{"formula": "copper tantalum niobium telluride Cu₆TaNbTe₈", "sg": "P4̄m2", "xc": "r2SCAN+rVV10 and r2SCAN", "α_h": 0.077, "hole-polaron binding energy E_b [meV]": 1.4, "m_pol (holes) [m_e]": 0.54, "effective LO phonon energy ħω_LO [meV]": 18}
{"formula": "aluminate sodalite Sr₄Al₆O₁₂Se", "case": "at 300 K", "xc": "r2SCAN", "median phonon MFP for thermal transport [nm]": 2.6, "median heat-carrier speed [km/s]": 2.6, "median τ_ph (heat carriers) [ps]": 1.2}
{"formula": "tungsten selenide WSe₂", "sg": "P6₃mc", "xc": "r2SCAN+rVV10 and r2SCAN", "effective LO phonon energy ħω_LO [meV]": 30}
{"formula": "barium bismuth ruthenium oxide Ba₃Bi₂RuO₉", "sg": "P1̄", "xc": "r2SCAN", "root-mean-square displacement of Ba along one axis at 298 K [Å]": 0.100, "root-mean-square displacement of Bi along one axis at 298 K [Å]": 0.075, "root-mean-square displacement of Ru along one axis at 298 K [Å]": 0.062, "root-mean-square displacement of O along one axis at 298 K [Å]": 0.125}
{"formula": "ordered Cd₀.₇₅Zn₀.₂₅Se", "sg": "P4̄3m", "case": "mobile electrons", "xc": "r2SCAN + spin-orbit coupling", "300 K Seebeck coefficient when doped to 1e+18 carriers per cubic centimeter [μV/K]": -211, "300 K Seebeck coefficient when doped to 1e+19 carriers per cubic centimeter [μV/K]": -71}
{"formula": "barium strontium manganese oxide BaSr₃Mn₄O₁₂", "sg": "P6̄m2", "xc": "r2SCAN+U and HSE06", "stiffness matrix element C11 [GPa]": 250, "stiffness matrix element C12 [GPa]": 83.2, "stiffness matrix element C13 [GPa]": 63.3, "stiffness matrix element C33 [GPa]": 309, "stiffness matrix element C44 [GPa]": 61.7}
{"formula": "LiCdPO₄", "sg": "Pna2₁", "xc": "r2SCAN", "wavenumber ν̃ of the most intense IR line [cm^-1]": 1017, "maximum IR mode intensity [km/mol]": 811, "total intensity of the IR-active modes [km/mol]": 4133, "highest longitudinal-optic (LO) polar mode frequency [cm^-1]": 1156}
{"formula": "barium bismuth indium selenide Ba₂BiInSe₅", "sg": "Cmc2₁", "xc": "r2SCAN+rVV10", "remark": "without LO-TO splitting", "highest optical phonon frequency at Γ [cm^-1]": 237}
{"formula": "Rb2CuCr4O14·2H2O", "sg": "P-1", "xc": "r2SCAN", "remark": "without LO-TO splitting", "highest optical phonon frequency at Γ [cm^-1]": 3431}
{"formula": "K2NiF4-type Sr₂RuO₄", "case": "O 1s level, reference: IrO2, in space group 136", "xc": "r2SCAN", "binding energy relative to the Fermi level [eV]": 529.07, "core-electron binding energy shift (ΔCEBE) [eV]": -0.93, "initial-state component of the XPS chemical shift [eV]": -1.41, "core-level shift due to final-state effects [eV]": 0.48}
{"formula": "Na₃CaMg₃AlF₁₄", "sg": "R3̄m", "xc": "r2SCAN", "Na-projected mean phonon frequency [cm^-1]": 172, "Ca-projected mean phonon frequency [cm^-1]": 210, "Mg-projected mean phonon frequency [cm^-1]": 363, "Al-projected mean phonon frequency [cm^-1]": 470, "F-projected mean phonon frequency [cm^-1]": 302}
{"formula": "strontium bismuth vanadium oxide SrBi₆V₄O₂₀", "sg": "P1̄", "case": "free holes", "xc": "r2SCAN + spin-orbit coupling", "largest ratio of power factor to scattering time at room temperature [×10¹⁰ W/(m K² s)]": 8.4, "largest ratio of power factor to scattering time at 600 K [×10¹⁰ W/(m K² s)]": 8.0, "largest ratio of power factor to scattering time at 900 K [×10¹⁰ W/(m K² s)]": 7.8}
{"formula": "CdCN₃H₆I₃", "sg": "Cc", "xc": "r2SCAN+rVV10 and r2SCAN", "Raman shift Δν̃ of the most intense peak [cm^-1]": 114, "percent of the area under the Raman spectrum due to the strongest band": 16, "Raman scattering efficiency of the most intense mode [×10⁻⁹ per cm per sr]": 210, "Raman scattering efficiency dS/dΩ summed over all modes [×10⁻⁹ per cm per sr]": 1300, "average electronic dielectric constant": 3.37}
{"formula": "strontium gallium oxide Sr₃Ga₄O₉", "sg": "P1̄", "xc": "r2SCAN", "root-mean-square displacement of Sr along one axis at 0 K [Å]": 0.041, "root-mean-square displacement of Ga along one axis at 0 K [Å]": 0.039, "root-mean-square displacement of O along one axis at 0 K [Å]": 0.060}
{"formula": "CdInAsS", "sg": "R3m", "case": "at 600 K", "xc": "r2SCAN+rVV10", "median phonon MFP for thermal transport [nm]": 66, "median heat-carrier speed [km/s]": 2.0, "median τ_ph (heat carriers) [ps]": 29}
{"formula": "ordered Bi₂Te₁.₅S₁.₅", "sg": "R3m", "xc": "r2SCAN+rVV10 and r2SCAN", "remark": "signs depend on the cell's orientation", "piezoelectric coefficient d15 [pC/N]": 25.8, "piezoelectric coefficient d22 [pC/N]": 7.3, "piezoelectric coefficient d31 [pC/N]": -0.4, "piezoelectric coefficient d33 [pC/N]": 10.5}